| crystal | space group | functional | remark | YSc₃In₂N₆–YSc₃Al₂N₆ mixing energy (Pmm2 endmembers as reference) [meV per atom] |
|---|---|---|---|---|
| Al1 In1 N6 Sc3 Y1 | Pmm2, no. 25 | DFT-PBEsol | doubtful: the cell and its end members may not have kept one structure | 38.09 |